Q: What does DFT (LDA) give for MgV2S2O4 (C2/m) (remark: doubtful: it includes the strain energy of another functional's geometry)?
A: The mixing energy relative to MgV2O6 and MgV2S6 in the C2/m structure is -0.010 meV atom⁻¹.